Calculated properties

According to ωB97X-D3(BJ), gaseous HfCl3(NH3)⁺ (singlet, cation of: amminetrichlorohafnium) has a central atom–ligand distance d(Hf–Cl) of 2.284 Å, a R_Hf–N of 2.259 Å, a chlorine–hafnium–chlorine angle of 116 deg and an angle between the Hf–Cl and Hf–N bonds of 102 deg. At the ωB97X-D3(BJ) level, gaseous HfCl2(OtBu)⁺ (singlet, cation of: (tert-butoxo)dichlorohafnium) shows a central atom–ligand distance d(Hf–Cl) of 2.285 Å, a R_Hf–O of 1.822 Å, a chlorine–hafnium–chlorine angle of 113 deg and an angle between the Hf–Cl and Hf–O bonds of 110 deg. At the ωB97X-D3(BJ) level, the reactant complex of the gas-phase reaction HfCl4 + cyclo[NHSiH2NHSiH2] → Hf(cyclo[NSiH2NHSiH2])Cl3 + HCl (singlet; second reactant: a molecular model of a silazane ring of two Si; surface modeled: silicon nitride) shows a distance between the Hf and Cl atoms whose bond is broken in the reaction of 2.36 Å, a bond order (Mayer) of the Hf–Cl bond broken on going from reactants to products of 1.05, a distance between the H and N atoms whose bond is broken in the reaction of 1.02 Å, a bond order (Mayer) of the H–N bond broken on going from reactants to products of 0.90, a Hf–N distance (bond formed in the reaction) of 2.33 Å and a Mayer bond index of the Hf-N bond that the reaction creates of 0.42. At the ωB97X-D3(BJ) level, the reactant-side complex on the gas-phase pathway from HfCl4 + Si(NH2)4 to Hf(NHSi(NH2)3)Cl3 + HCl (singlet; second reactant: a molecular model of an amino group; surface modeled: silicon nitride) shows a distance between the Hf and Cl atoms whose bond is broken in the reaction of 2.43 Å, a bond order (Mayer) of the Hf–Cl bond broken on going from reactants to products of 0.90, a distance between the H and N atoms whose bond is broken in the reaction of 1.01 Å, a bond order (Mayer) of the H–N bond broken on going from reactants to products of 0.91, a Hf–N distance (bond formed in the reaction) of 2.36 Å and a Mayer bond index of the Hf-N bond that the reaction creates of 0.43. At the ωB97X-D3(BJ) level, the HfCl4···SiF2 reactant complex on the gas-phase insertion pathway to Hf(SiClF2)Cl3 (singlet spin state) shows a distance between the Hf and Cl atoms whose bond is broken in the reaction of 2.46 Å, a bond order (Mayer) of the Hf–Cl bond broken on going from reactants to products of 0.72, a Hf–Si distance (bond formed in the reaction) of 3.41 Å, a Mayer bond index of the Hf-Si bond that the reaction creates of 0.04, a Si–Cl distance (bond formed in the reaction) of 2.51 Å and a Mayer bond index of the Si-Cl bond that the reaction creates of 0.47. At the ωB97X-D3(BJ) level, gaseous HfCl3(OSiMe3) (name: trichloro(trimethylsiloxo)hafnium) shows a central atom–ligand distance d(Hf–Cl) of 2.339 Å, a R_Hf–O of 1.882 Å, a minimum Cl-Hf-Cl angle of 110 deg, a largest Cl–Hf–Cl bond angle of 111 deg and an angle between the Hf–Cl and Hf–O bonds of 108 deg. At the PBE0-D3(BJ) level, gaseous HfCl3(OtBu) shows a coordination bond length Hf-Cl, central atom to ligand of 2.328 Å, a coordination bond length Hf-O, central atom to ligand of 1.855 Å, an intrinsic atomic orbital charge on the central Hf of 1.31 e and a Q_Bader of the central Hf of 2.49 e. According to ωB97X-D3(BJ), gaseous HfCl(OH)⁻ (doublet, anion of: chloro(hydroxo)hafnium) has a R_Hf–Cl of 2.454 Å, a R_Hf–O of 1.958 Å and an angle between the Hf–Cl and Hf–O bonds of 179 deg. At the ωB97X-D3(BJ) level, the gas-phase transition state [HfCl4···SiH3NHSiH3]‡ leading to Hf(N(SiH3)2)Cl3 + HCl (singlet path; second reactant: a molecular model of an imide bridge; surface modeled: silicon nitride) (remark: another of the model's groups binds in the highest saddle, which may lie too low) shows a Hf-Cl distance (breaking bond) of 2.84 Å, a MBO of the breaking Hf–Cl bond of 0.35, a H-N distance (breaking bond) of 1.72 Å, a MBO of the breaking H–N bond of 0.10, a Hf···N separation in the nascent bond of 2.11 Å and a Mayer bond index for the forming Hf-N bond of 0.78.